Relaxed structures from a DFT study of Mo on Pt's site at the 1/2⟨110⟩ 60° dislocation in Pt (Fm-3m)

They can include metastable forms and reference structures, such as a clean host or a free molecule. Learned potentials proposed many of the starting structures, and made any amorphous part.

The defect in the dipole's cell (MoPt629), relaxed in PBEsol with the first 423 atoms held:
630
Lattice="42.2779 0 -0.6929 1.1936 27.1104 0.6847 0 0 8.3149" pbc="T T T"
Pt 40.86 10.074 -0.264
Pt 42.398 12.442 -0.335
Pt 39.259 14.587 -0.259
Pt 14.929 1.365 -0.198
Pt 39.349 7.726 -0.17
Pt 36.134 9.88 -0.16
Pt 37.696 12.225 -0.211
Pt 41.211 3.319 -0.053
Pt 37.839 5.403 -0.083
Pt 34.557 14.402 -0.139
Pt 34.724 0.798 -0.013
Pt 39.685 1.034 0.012
Pt 36.293 3.096 -0.031
Pt 32.961 19.008 -0.016
Pt 28.44 18.987 0.079
Pt 30.981 21.285 0.077
Pt 6.497 8.136 0.16
Pt 23.827 19.183 0.162
Pt 19.104 19.406 0.208
Pt 25.807 21.382 0.175
Pt 20.867 21.591 0.25
Pt 27.601 23.53 0.167
Pt 3.283 10.302 0.276
Pt 32.673 23.462 0.268
Pt 22.611 23.738 0.27
Pt 1.832 7.935 0.397
Pt 3.902 3.552 0.641
Pt 0.425 5.613 0.55
Pt 34.325 25.638 0.584
Pt 2.385 1.282 0.67
Pt 5.384 5.79 0.67
Pt 7.409 1.505 0.841
Pt 36.349 21.351 0.757
Pt 37.831 23.591 0.782
Pt 42.799 23.824 0.782
Pt 39.347 25.862 0.753
Pt 41.306 21.53 0.872
Pt 39.896 19.208 1.022
Pt 40.049 12.33 1.115
Pt 41.607 14.702 1.062
Pt 38.444 16.842 1.143
Pt 12.444 1.446 1.191
Pt 9.064 3.68 1.159
Pt 41.734 7.829 1.162
Pt 38.498 9.97 1.181
Pt 35.341 12.139 1.224
Pt 36.91 14.479 1.191
Pt 14.135 3.605 1.255
Pt 40.266 5.507 1.277
Pt 10.762 5.854 1.346
Pt 36.963 7.631 1.253
Pt 13.284 8.148 1.343
Pt 33.757 16.672 1.294
Pt 35.228 19.006 1.259
Pt 37.2 0.908 1.405
Pt 42.171 1.156 1.377
Pt 38.747 3.204 1.353
Pt 8.763 8.133 1.436
Pt 30.706 18.963 1.42
Pt 2.049 26.11 1.411
Pt 7.009 26.345 1.436
Pt 10.299 10.499 1.458
Pt 11.866 12.784 1.473
Pt 13.451 15.044 1.499
Pt 8.742 15.061 1.545
Pt 15.062 17.283 1.539
Pt 10.327 17.362 1.539
Pt 26.149 19.072 1.509
Pt 7.154 19.589 1.536
Pt 28.346 21.308 1.51
Pt 3.893 21.74 1.505
Pt 8.726 21.892 1.52
Pt 30.121 23.47 1.534
Pt 5.439 24.047 1.453
Pt 5.625 10.413 1.583
Pt 7.17 12.741 1.56
Pt 4.032 14.919 1.631
Pt 5.595 17.263 1.58
Pt 21.477 19.298 1.577
Pt 2.381 19.417 1.591
Pt 16.719 19.502 1.596
Pt 11.931 19.631 1.558
Pt 33.658 21.317 1.557
Pt 23.322 21.483 1.603
Pt 13.566 21.857 1.617
Pt 25.098 23.625 1.606
Pt 10.327 24.161 1.561
Pt 4.186 8.041 1.68
Pt 0.937 10.184 1.742
Pt 2.468 12.557 1.679
Pt 0.869 17.07 1.684
Pt 18.426 21.693 1.653
Pt 20.14 23.853 1.695
Pt 15.229 24.049 1.711
Pt 11.971 26.372 1.709
Pt 16.908 26.219 1.792
Pt 2.878 5.714 1.933
Pt 1.406 3.435 2.005
Pt 35.275 23.471 2.022
Pt 4.893 1.414 2.082
Pt 36.84 25.73 2.113
Pt 41.839 25.987 2.124
Pt 6.46 3.672 2.175
Pt 40.326 23.708 2.189
Pt 42.273 19.314 2.337
Pt 38.853 21.428 2.261
Pt 42.398 12.442 2.437
Pt 40.791 16.959 2.449
Pt 9.943 1.492 2.474
Pt 40.859 10.074 2.507
Pt 39.259 14.587 2.513
Pt 37.541 19.102 2.509
Pt 14.929 1.365 2.573
Pt 8.079 5.824 2.644
Pt 39.349 7.726 2.602
Pt 36.134 9.88 2.612
Pt 37.696 12.225 2.561
Pt 34.557 14.402 2.632
Pt 36.102 16.73 2.608
Pt 36.293 3.096 2.741
Pt 41.211 3.319 2.719
Pt 11.615 3.668 2.662
Pt 37.839 5.403 2.688
Pt 13.394 5.828 2.683
Pt 34.724 0.798 2.759
Pt 39.685 1.034 2.783
Pt 11.017 8.177 2.773
Pt 12.629 10.482 2.798
Pt 14.214 12.732 2.826
Pt 32.961 19.008 2.756
Pt 30.98 21.285 2.848
Pt 2.986 23.939 2.84
Pt 4.534 26.236 2.789
Pt 6.497 8.136 2.932
Pt 7.97 10.47 2.898
Pt 9.519 12.784 2.899
Pt 15.803 14.967 2.87
Pt 11.096 15.078 2.904
Pt 17.423 17.193 2.923
Pt 7.96 17.331 2.938
Pt 12.695 17.344 2.923
Pt 28.44 18.987 2.851
Pt 23.827 19.183 2.934
Pt 4.767 19.512 2.939
Pt 9.541 19.634 2.925
Pt 25.807 21.382 2.947
Pt 1.466 21.637 2.916
Pt 6.312 21.83 2.886
Pt 11.142 21.902 2.95
Pt 27.601 23.53 2.939
Pt 7.883 24.131 2.87
Pt 9.486 26.403 2.935
Pt 3.283 10.302 3.048
Pt 4.817 12.664 3.001
Pt 6.387 15.004 2.968
Pt 3.231 17.173 3.01
Pt 19.104 19.406 2.98
Pt 14.325 19.58 2.967
Pt 20.867 21.591 3.021
Pt 15.994 21.783 3.035
Pt 32.672 23.462 3.04
Pt 22.611 23.738 3.042
Pt 12.779 24.121 3.044
Pt 1.679 14.814 3.077
Pt 17.681 23.958 3.103
Pt 1.832 7.935 3.169
Pt 14.443 26.308 3.173
Pt 0.425 5.613 3.322
Pt 2.385 1.282 3.441
Pt 3.902 3.552 3.412
Pt 5.385 5.79 3.442
Pt 34.325 25.638 3.356
Pt 36.348 21.351 3.529
Pt 39.347 25.862 3.524
Pt 7.409 1.505 3.613
Pt 41.306 21.53 3.643
Pt 37.831 23.591 3.554
Pt 42.799 23.824 3.553
Pt 41.607 14.702 3.833
Pt 39.896 19.208 3.794
Pt 9.064 3.68 3.931
Pt 41.734 7.829 3.933
Pt 40.049 12.33 3.886
Pt 38.444 16.842 3.915
Pt 12.444 1.446 3.963
Pt 14.135 3.605 4.027
Pt 40.266 5.507 4.048
Pt 36.963 7.631 4.025
Pt 38.498 9.97 3.953
Pt 35.341 12.139 3.996
Pt 36.91 14.479 3.962
Pt 35.228 19.006 4.031
Pt 42.171 1.156 4.149
Pt 38.747 3.204 4.125
Pt 10.763 5.854 4.118
Pt 13.284 8.148 4.114
Pt 33.757 16.672 4.065
Pt 37.2 0.908 4.177
Pt 8.763 8.133 4.208
Pt 10.299 10.499 4.23
Pt 11.866 12.784 4.245
Pt 30.706 18.963 4.192
Pt 5.439 24.047 4.225
Pt 2.049 26.11 4.182
Pt 7.009 26.345 4.208
Pt 7.17 12.741 4.331
Pt 13.451 15.044 4.271
Pt 8.742 15.061 4.316
Pt 15.062 17.283 4.311
Pt 10.327 17.362 4.311
Pt 26.149 19.072 4.281
Pt 21.477 19.298 4.349
Pt 7.153 19.589 4.308
Pt 11.931 19.631 4.33
Pt 28.345 21.308 4.282
Pt 33.657 21.317 4.329
Pt 3.893 21.74 4.277
Pt 8.726 21.892 4.292
Pt 30.12 23.47 4.306
Pt 10.327 24.161 4.332
Pt 5.625 10.413 4.355
Pt 2.468 12.557 4.45
Pt 4.032 14.919 4.403
Pt 5.595 17.263 4.352
Pt 2.381 19.417 4.362
Pt 16.719 19.502 4.367
Pt 23.322 21.483 4.375
Pt 18.426 21.693 4.425
Pt 13.566 21.857 4.389
Pt 25.097 23.625 4.377
Pt 4.186 8.041 4.452
Pt 0.937 10.184 4.514
Pt 0.869 17.07 4.456
Pt 20.14 23.853 4.467
Pt 15.229 24.049 4.482
Pt 11.971 26.372 4.48
Pt 16.908 26.219 4.564
Pt 2.878 5.714 4.705
Pt 1.406 3.435 4.777
Pt 35.275 23.471 4.794
Pt 4.894 1.414 4.854
Pt 6.46 3.672 4.947
Pt 36.84 25.729 4.884
Pt 41.839 25.987 4.895
Pt 38.853 21.428 5.033
Pt 40.325 23.708 4.96
Pt 42.273 19.314 5.109
Pt 9.943 1.492 5.246
Pt 42.398 12.442 5.208
Pt 40.791 16.959 5.22
Pt 14.929 1.365 5.345
Pt 40.859 10.074 5.279
Pt 37.696 12.225 5.332
Pt 39.259 14.587 5.284
Pt 37.541 19.102 5.281
Pt 11.615 3.668 5.433
Pt 8.079 5.824 5.416
Pt 39.349 7.726 5.373
Pt 36.134 9.88 5.384
Pt 34.557 14.402 5.404
Pt 36.102 16.73 5.38
Pt 34.724 0.798 5.53
Pt 36.293 3.096 5.513
Pt 41.211 3.319 5.491
Pt 37.839 5.403 5.46
Pt 13.394 5.828 5.455
Pt 11.017 8.177 5.545
Pt 32.961 19.008 5.528
Pt 39.685 1.034 5.555
Pt 12.629 10.482 5.569
Pt 14.214 12.732 5.597
Pt 15.803 14.967 5.641
Pt 28.44 18.987 5.622
Pt 30.98 21.285 5.62
Pt 2.986 23.939 5.612
Pt 7.883 24.131 5.642
Pt 4.534 26.236 5.56
Pt 6.497 8.136 5.703
Pt 7.97 10.47 5.67
Pt 9.519 12.784 5.67
Pt 6.387 15.004 5.739
Pt 11.096 15.078 5.675
Pt 17.423 17.193 5.695
Pt 7.96 17.331 5.71
Pt 12.695 17.344 5.695
Pt 23.827 19.183 5.705
Pt 4.767 19.512 5.711
Pt 9.541 19.634 5.697
Pt 14.325 19.58 5.739
Pt 25.806 21.382 5.718
Pt 1.465 21.637 5.688
Pt 6.312 21.83 5.658
Pt 11.142 21.902 5.722
Pt 27.6 23.529 5.711
Pt 9.486 26.403 5.706
Pt 3.283 10.302 5.819
Pt 4.817 12.664 5.772
Pt 1.679 14.814 5.848
Pt 3.231 17.173 5.782
Pt 19.104 19.406 5.751
Pt 20.867 21.591 5.793
Pt 15.994 21.783 5.807
Pt 32.672 23.462 5.812
Pt 22.61 23.738 5.813
Pt 12.779 24.121 5.815
Pt 1.832 7.935 5.94
Pt 17.68 23.958 5.875
Pt 14.443 26.308 5.944
Pt 0.425 5.613 6.093
Pt 34.325 25.638 6.127
Pt 2.385 1.282 6.213
Pt 3.902 3.552 6.184
Pt 5.385 5.79 6.213
Pt 36.348 21.351 6.3
Pt 37.831 23.591 6.326
Pt 42.799 23.824 6.325
Pt 39.347 25.862 6.296
Pt 7.409 1.505 6.384
Pt 41.306 21.53 6.415
Pt 41.607 14.702 6.605
Pt 39.896 19.208 6.565
Pt 12.444 1.446 6.735
Pt 9.064 3.68 6.702
Pt 41.734 7.829 6.705
Pt 38.498 9.97 6.725
Pt 40.049 12.33 6.658
Pt 36.91 14.479 6.734
Pt 38.444 16.842 6.686
Pt 14.135 3.605 6.798
Pt 40.266 5.507 6.82
Pt 36.963 7.631 6.797
Pt 35.341 12.139 6.768
Pt 33.757 16.672 6.837
Pt 35.228 19.006 6.802
Pt 37.2 0.908 6.948
Pt 42.171 1.156 6.921
Pt 38.747 3.204 6.897
Pt 10.762 5.854 6.889
Pt 13.284 8.148 6.886
Pt 8.763 8.133 6.98
Pt 10.299 10.499 7.002
Pt 11.866 12.784 7.017
Pt 13.451 15.044 7.042
Pt 30.706 18.962 6.963
Pt 3.893 21.74 7.048
Pt 5.439 24.047 6.996
Pt 2.049 26.11 6.954
Pt 7.009 26.345 6.979
Pt 5.625 10.413 7.126
Pt 7.17 12.741 7.103
Pt 8.742 15.061 7.088
Pt 5.595 17.263 7.123
Pt 15.062 17.283 7.083
Pt 10.327 17.362 7.083
Pt 26.149 19.072 7.053
Pt 21.477 19.298 7.12
Pt 2.381 19.417 7.134
Pt 16.719 19.502 7.139
Pt 7.153 19.589 7.08
Pt 11.931 19.631 7.101
Pt 28.345 21.308 7.054
Pt 33.657 21.317 7.101
Pt 23.322 21.483 7.147
Pt 8.726 21.892 7.063
Pt 30.12 23.47 7.078
Pt 25.097 23.625 7.149
Pt 10.327 24.161 7.104
Pt 4.186 8.041 7.224
Pt 2.468 12.557 7.222
Pt 4.032 14.919 7.174
Pt 0.869 17.07 7.227
Pt 18.426 21.693 7.196
Pt 13.566 21.857 7.16
Pt 20.14 23.853 7.239
Pt 0.937 10.184 7.286
Pt 15.229 24.049 7.254
Pt 16.908 26.219 7.336
Pt 11.971 26.372 7.252
Pt 1.406 3.435 7.549
Pt 2.878 5.714 7.477
Pt 4.893 1.414 7.625
Pt 35.275 23.471 7.566
Pt 6.46 3.672 7.718
Pt 40.325 23.708 7.732
Pt 36.84 25.729 7.656
Pt 41.839 25.987 7.667
Pt 38.853 21.428 7.804
Pt 42.273 19.314 7.88
Pt 9.943 1.492 8.018
Pt 40.791 16.959 7.992
Pt 37.541 19.102 8.053
Pt 11.615 3.668 8.205
Pt 8.079 5.824 8.187
Pt 13.393 5.828 8.227
Pt 36.102 16.73 8.152
Pt 11.017 8.177 8.317
Pt 12.629 10.482 8.341
Pt 4.533 26.236 8.332
Pt 7.97 10.47 8.442
Pt 14.214 12.732 8.369
Pt 9.519 12.784 8.442
Pt 15.803 14.967 8.413
Pt 11.096 15.078 8.447
Pt 6.312 21.83 8.429
Pt 2.986 23.939 8.384
Pt 7.883 24.131 8.414
Pt 4.817 12.664 8.544
Pt 6.387 15.004 8.511
Pt 17.423 17.193 8.467
Pt 7.96 17.331 8.482
Pt 12.695 17.344 8.467
Pt 4.767 19.512 8.483
Pt 9.541 19.634 8.468
Pt 14.325 19.58 8.511
Pt 1.465 21.637 8.46
Pt 11.142 21.902 8.493
Pt 9.485 26.403 8.478
Pt 1.679 14.814 8.62
Pt 3.231 17.173 8.554
Pt 15.994 21.783 8.578
Pt 17.68 23.958 8.647
Pt 12.779 24.121 8.587
Pt 14.443 26.308 8.716
Pt 24.831 0.917 -0.368
Pt 29.76 0.768 -0.284
Pt 19.887 1.141 -0.294
Pt 26.503 3.09 -0.282
Pt 28.153 5.291 -0.187
Pt 23.3 5.438 -0.231
Pt 31.401 2.982 -0.14
Pt 33.005 5.249 -0.097
Pt 29.801 7.509 -0.139
Pt 25.009 7.641 -0.133
Pt 34.581 7.553 -0.112
Pt 31.403 9.776 -0.119
Pt 26.674 9.864 -0.131
Pt 28.28 12.097 -0.08
Pt 32.985 12.08 -0.123
Pt 23.578 12.274 -0.054
Pt 29.862 14.355 -0.053
Pt 25.167 14.494 0.008
Pt 31.428 16.642 -0.038
Pt 20.491 14.742 0.059
Pt 26.768 16.724 0.053
Pt 22.111 16.966 0.121
Pt 29.294 25.686 0.234
Pt 24.327 25.876 0.279
Pt 19.376 26.112 0.375
Pt 27.289 0.831 1.024
Pt 22.361 1.026 1.047
Pt 17.409 1.26 1.142
Pt 24.057 3.188 1.098
Pt 28.95 3.019 1.151
Pt 19.131 3.398 1.152
Pt 30.589 5.239 1.242
Pt 25.723 5.394 1.192
Pt 20.882 5.552 1.176
Pt 15.933 5.751 1.247
Pt 27.37 7.562 1.244
Pt 22.658 7.733 1.231
Pt 32.245 0.74 1.26
Pt 33.846 3.011 1.324
Pt 35.419 5.311 1.308
Pt 32.188 7.506 1.268
Pt 17.9 7.95 1.261
Pt 29.029 9.79 1.267
Pt 33.767 9.81 1.255
Pt 24.314 9.907 1.277
Pt 19.613 10.171 1.297
Pt 30.631 12.062 1.289
Pt 25.924 12.153 1.319
Pt 32.21 14.357 1.293
Pt 14.958 10.408 1.368
Pt 21.237 12.394 1.354
Pt 16.559 12.637 1.409
Pt 27.514 14.398 1.367
Pt 22.83 14.612 1.421
Pt 29.097 16.656 1.395
Pt 18.15 14.861 1.466
Pt 24.441 16.835 1.476
Pt 19.772 17.084 1.526
Pt 26.806 25.772 1.621
Pt 31.792 25.648 1.723
Pt 21.85 25.993 1.714
Pt 24.827 0.923 2.404
Pt 29.759 0.767 2.487
Pt 19.878 1.132 2.477
Pt 26.501 3.102 2.491
Pt 21.596 3.28 2.5
Pt 31.401 2.981 2.633
Pt 16.642 3.509 2.586
Pt 28.173 5.275 2.58
Pt 23.336 5.476 2.55
Pt 18.422 5.653 2.59
Pt 29.789 7.505 2.635
Mo 25.013 7.64 2.603
Pt 20.262 7.841 2.617
Pt 26.649 9.815 2.646
Pt 32.985 12.079 2.648
Pt 33.004 5.25 2.674
Pt 34.576 7.552 2.657
Pt 15.576 8.061 2.684
Pt 31.397 9.776 2.653
Pt 21.945 10.057 2.663
Pt 17.284 10.294 2.716
Pt 28.279 12.09 2.691
Pt 23.579 12.257 2.719
Pt 29.866 14.363 2.718
Pt 31.429 16.645 2.734
Pt 18.899 12.517 2.767
Pt 25.169 14.485 2.779
Pt 20.492 14.74 2.83
Pt 26.767 16.722 2.824
Pt 22.111 16.961 2.891
Pt 29.29 25.692 3.003
Pt 24.327 25.877 3.05
Pt 19.372 26.109 3.146
Pt 27.289 0.831 3.795
Pt 22.359 1.024 3.818
Pt 17.408 1.26 3.915
Pt 28.951 3.017 3.928
Pt 24.053 3.185 3.869
Pt 19.129 3.396 3.921
Pt 25.722 5.388 3.925
Pt 20.878 5.549 3.945
Pt 32.246 0.74 4.032
Pt 30.587 5.239 4.019
Pt 15.932 5.751 4.016
Pt 32.188 7.506 4.039
Pt 27.372 7.555 3.981
Pt 22.658 7.726 3.969
Pt 17.9 7.95 4.03
Pt 29.027 9.788 4.038
Pt 33.767 9.81 4.025
Pt 24.314 9.904 4.017
Pt 33.846 3.011 4.095
Pt 35.419 5.311 4.079
Pt 19.613 10.17 4.074
Pt 14.958 10.408 4.139
Pt 30.63 12.06 4.059
Pt 25.924 12.151 4.087
Pt 21.238 12.392 4.129
Pt 27.513 14.397 4.136
Pt 32.21 14.357 4.065
Pt 16.559 12.637 4.181
Pt 22.83 14.611 4.192
Pt 18.15 14.861 4.237
Pt 29.096 16.655 4.167
Pt 24.441 16.835 4.246
Pt 19.772 17.084 4.297
Pt 26.805 25.772 4.392
Pt 31.792 25.648 4.494
Pt 21.849 25.992 4.486
Pt 24.829 0.917 5.175
Pt 19.886 1.14 5.249
Pt 29.762 0.766 5.258
Pt 26.504 3.086 5.267
Pt 21.591 3.279 5.272
Pt 28.154 5.289 5.35
Pt 23.296 5.434 5.328
Pt 25.011 7.63 5.334
Pt 31.4 2.982 5.407
Pt 16.639 3.509 5.358
Pt 33.005 5.249 5.445
Pt 18.413 5.653 5.361
Pt 29.8 7.509 5.41
Pt 34.582 7.553 5.426
Pt 20.248 7.837 5.392
Pt 31.403 9.775 5.424
Pt 26.672 9.859 5.426
Pt 21.961 10.044 5.431
Pt 32.986 12.08 5.418
Pt 15.57 8.059 5.452
Pt 17.284 10.294 5.488
Pt 28.279 12.095 5.463
Pt 23.578 12.27 5.492
Pt 18.9 12.518 5.54
Pt 29.862 14.354 5.489
Pt 31.428 16.641 5.505
Pt 25.167 14.494 5.551
Pt 20.49 14.742 5.601
Pt 26.767 16.725 5.595
Pt 22.11 16.967 5.661
Pt 29.292 25.687 5.772
Pt 24.326 25.876 5.821
Pt 19.375 26.112 5.918
Pt 27.3 0.809 6.567
Pt 22.361 1.021 6.59
Pt 24.055 3.172 6.64
Pt 17.409 1.259 6.686
Pt 28.945 3.021 6.697
Pt 19.122 3.396 6.694
Pt 25.728 5.362 6.715
Pt 20.859 5.545 6.719
Pt 32.246 0.74 6.803
Pt 30.585 5.243 6.788
Pt 15.927 5.75 6.789
Pt 32.209 7.507 6.811
Pt 27.396 7.565 6.77
Pt 22.63 7.726 6.758
Pt 17.879 7.948 6.803
Pt 29.04 9.795 6.81
Pt 33.771 9.813 6.798
Pt 24.311 9.935 6.805
Pt 19.616 10.169 6.842
Pt 30.634 12.061 6.831
Pt 32.209 14.357 6.836
Pt 33.847 3.011 6.867
Pt 35.419 5.312 6.851
Pt 14.958 10.407 6.911
Pt 25.923 12.173 6.861
Pt 21.241 12.395 6.898
Pt 27.513 14.406 6.909
Pt 29.097 16.655 6.938
Pt 16.558 12.637 6.952
Pt 22.825 14.631 6.963
Pt 18.15 14.862 7.009
Pt 24.442 16.842 7.019
Pt 19.772 17.084 7.069
Pt 26.804 25.767 7.163
Pt 31.792 25.649 7.266
Pt 21.849 25.993 7.258
Pt 21.594 3.281 8.043
Pt 16.641 3.51 8.131
Pt 18.416 5.654 8.135
Pt 20.248 7.839 8.157
Pt 15.571 8.06 8.23
Pt 21.96 10.048 8.208
Pt 17.284 10.294 8.259
Pt 18.899 12.518 8.308

The defect in the perfect supercell (MoPt242), relaxed in PBEsol with the first 39 atoms held:
243
Lattice="21.6026 0 1.3858 12.0015 20.3671 1.3858 0 0 8.3149" pbc="T T T"
Pt 7.201 6.789 1.386
Pt 8.801 9.052 1.386
Pt 8.001 4.526 2.772
Pt 9.601 6.789 2.772
Pt 6.401 9.052 2.772
Pt 11.201 9.052 2.772
Pt 25.603 9.052 2.772
Pt 17.602 11.315 2.772
Pt 22.403 11.315 2.772
Pt 19.202 13.578 2.772
Pt 20.803 15.841 2.772
Pt 7.201 6.789 4.157
Pt 8.801 9.052 4.157
Pt 20.002 11.315 4.157
Pt 21.603 13.578 4.157
Pt 8.001 4.526 5.543
Pt 9.601 6.789 5.543
Pt 6.401 9.052 5.543
Pt 11.201 9.052 5.543
Pt 25.603 9.052 5.543
Pt 17.602 11.315 5.543
Pt 22.403 11.315 5.543
Pt 19.202 13.578 5.543
Pt 20.803 15.841 5.543
Pt 7.201 6.789 6.929
Pt 8.801 9.052 6.929
Pt 20.002 11.315 6.929
Pt 21.603 13.578 6.929
Pt 8.001 4.526 8.315
Pt 9.601 6.789 8.315
Pt 6.401 9.052 8.315
Pt 11.201 9.052 8.315
Pt 25.603 9.052 8.315
Pt 17.602 11.315 8.315
Pt 22.403 11.315 8.315
Pt 19.202 13.578 8.315
Pt 20.803 15.841 8.315
Pt 20.002 11.315 9.701
Pt 21.603 13.578 9.701
Pt 2.402 -0.001 1.389
Pt 7.207 0 1.385
Pt 12.005 0.002 1.384
Pt 16.839 0.001 1.368
Pt 18.416 2.23 1.368
Pt 4.001 2.259 1.387
Pt 8.803 2.265 1.385
Pt 13.603 2.263 1.387
Pt 5.6 4.524 1.386
Pt 10.403 4.527 1.386
Pt 15.204 4.528 1.387
Pt 12.002 6.788 1.386
Pt 16.802 6.788 1.385
Pt 13.6 9.053 1.385
Pt 10.401 11.318 1.386
Pt 15.203 11.315 1.386
Pt 12.001 13.581 1.386
Pt 13.6 15.841 1.389
Pt 19.203 0.001 2.733
Pt 4.819 -0.001 2.773
Pt 9.599 0 2.769
Pt 14.403 0.002 2.773
Pt 1.606 2.263 2.774
Pt 6.404 2.265 2.773
Pt 11.203 2.264 2.771
Pt 16.012 2.258 2.768
Pt 20.81 2.272 2.78
Pt 3.203 4.525 2.773
Pt 12.805 4.524 2.773
Pt 17.602 4.528 2.773
Pt 22.405 4.529 2.773
Pt 4.801 6.788 2.772
Pt 14.402 6.79 2.771
Pt 19.2 6.788 2.771
Pt 24.003 6.789 2.772
Pt 16 9.057 2.769
Pt 20.802 9.05 2.771
Pt 8.002 11.317 2.771
Pt 12.802 11.311 2.771
Pt 27.204 11.315 2.772
Pt 9.604 13.58 2.772
Pt 14.401 13.579 2.771
Pt 24.003 13.58 2.772
Pt 28.804 13.582 2.77
Pt 11.202 15.841 2.774
Pt 15.999 15.843 2.774
Pt 25.607 15.844 2.769
Pt 30.407 15.853 2.77
Pt 12.793 18.111 2.769
Pt 17.604 18.104 2.772
Pt 22.406 18.106 2.77
Pt 27.214 18.111 2.769
Pt 31.992 18.139 2.753
Pt 2.4 -0.001 4.156
Pt 7.204 -0.001 4.16
Pt 11.984 0.001 4.157
Pt 21.594 0.005 4.158
Pt 4 2.258 4.159
Pt 8.802 2.264 4.158
Pt 13.604 2.259 4.157
Pt 18.41 2.259 4.157
Pt 5.599 4.524 4.159
Pt 10.403 4.526 4.157
Pt 15.208 4.526 4.157
Pt 20.001 4.533 4.158
Pt 12.002 6.787 4.157
Pt 16.795 6.807 4.157
Pt 21.602 6.791 4.158
Pt 13.602 9.05 4.157
Pt 18.403 9.055 4.157
Pt 23.203 9.052 4.158
Pt 10.4 11.313 4.158
Pt 15.201 11.318 4.158
Pt 24.804 11.316 4.157
Pt 12.008 13.561 4.158
Pt 16.801 13.58 4.158
Pt 26.403 13.579 4.156
Pt 13.596 15.843 4.158
Pt 18.401 15.841 4.158
Pt 23.205 15.843 4.156
Pt 28.002 15.839 4.156
Pt 15.199 18.109 4.158
Pt 20.002 18.103 4.157
Pt 24.804 18.109 4.156
Pt 29.598 18.096 4.163
Pt 4.797 -0.002 5.546
Pt 9.595 -0.001 5.545
Pt 14.401 0.002 5.54
Pt 1.59 2.257 5.546
Pt 6.398 2.261 5.545
Pt 11.2 2.263 5.543
Pt 16.011 2.257 5.545
Pt 20.809 2.273 5.537
Pt 3.197 4.524 5.546
Pt 12.804 4.524 5.541
Pt 17.602 4.527 5.54
Pt 22.404 4.529 5.545
Pt 4.802 6.788 5.543
Pt 14.402 6.79 5.543
Pt 19.199 6.788 5.543
Pt 24.003 6.789 5.545
Pt 16 9.057 5.544
Pt 20.802 9.051 5.544
Pt 8.001 11.317 5.544
Pt 12.802 11.31 5.546
Pt 27.204 11.315 5.543
Pt 9.604 13.58 5.544
Pt 14.402 13.578 5.544
Pt 24.003 13.579 5.543
Pt 28.805 13.577 5.543
Pt 11.201 15.841 5.541
Pt 15.999 15.843 5.542
Pt 25.601 15.843 5.542
Pt 30.405 15.836 5.543
Pt 12.792 18.111 5.546
Pt 17.601 18.104 5.544
Pt 22.4 18.102 5.543
Pt 27.197 18.105 5.541
Pt 31.996 18.11 5.543
Pt 28.812 20.364 5.542
Pt 19.202 0.001 5.58
Pt 7.2 -0.001 6.93
Pt 12.002 0.002 6.928
Pt 16.839 0.001 6.946
Pt 21.566 0.001 6.947
Pt 18.414 2.229 6.946
Pt 3.993 2.258 6.931
Pt 8.799 2.264 6.93
Pt 13.6 2.264 6.926
Pt 5.598 4.524 6.93
Pt 10.402 4.526 6.929
Pt 15.203 4.527 6.926
Pt 20 4.515 6.931
Pt 12.002 6.788 6.929
Pt 16.802 6.787 6.929
Pt 21.602 6.786 6.931
Pt 18.402 9.05 6.929
Pt 13.6 9.053 6.929
Pt 23.202 9.053 6.929
Pt 10.401 11.318 6.93
Pt 15.203 11.314 6.93
Pt 24.803 11.316 6.929
Pt 12.001 13.58 6.93
Pt 16.801 13.579 6.929
Pt 26.403 13.579 6.929
Pt 13.6 15.84 6.927
Pt 18.401 15.841 6.929
Pt 23.204 15.843 6.929
Pt 28.001 15.839 6.928
Pt 15.201 18.105 6.928
Pt 20.001 18.102 6.93
Pt 24.803 18.109 6.928
Pt 29.596 18.097 6.92
Pt 4.8 -0.002 8.316
Pt 9.602 0.001 8.314
Pt 14.415 0.006 8.313
Mo 19.202 0.001 8.315
Pt 20.778 2.229 8.317
Pt 1.591 2.256 8.316
Pt 6.399 2.262 8.316
Pt 11.202 2.264 8.315
Pt 15.994 2.27 8.314
Pt 3.197 4.524 8.315
Pt 12.804 4.526 8.315
Pt 17.603 4.514 8.314
Pt 22.401 4.524 8.316
Pt 4.802 6.788 8.316
Pt 14.402 6.791 8.315
Pt 19.202 6.782 8.315
Pt 24.008 6.796 8.316
Pt 20.802 9.049 8.315
Pt 16.002 9.051 8.314
Pt 8.002 11.318 8.315
Pt 12.801 11.316 8.316
Pt 27.203 11.313 8.314
Pt 9.601 13.586 8.315
Pt 14.401 13.577 8.315
Pt 24.002 13.58 8.314
Pt 28.803 13.582 8.316
Pt 15.999 15.841 8.315
Pt 25.607 15.844 8.315
Pt 11.2 15.855 8.315
Pt 30.405 15.853 8.315
Pt 12.81 18.098 8.315
Pt 17.602 18.104 8.315
Pt 22.405 18.105 8.315
Pt 27.213 18.112 8.314
Pt 31.991 18.139 8.332
Pt 14.389 20.362 8.317
Pt 21.566 0.001 9.684
Pt 20.001 4.516 9.7
Pt 21.603 6.786 9.7
Pt 18.402 9.05 9.7
Pt 23.202 9.053 9.701
Pt 24.802 11.314 9.701
Pt 16.801 13.579 9.701
Pt 26.398 13.572 9.7
Pt 18.401 15.841 9.701
Pt 23.206 15.844 9.7
Pt 28.005 15.844 9.699
Pt 15.203 18.104 9.704
Pt 20.005 18.103 9.7
Pt 24.811 18.109 9.699
Pt 29.628 18.14 9.699
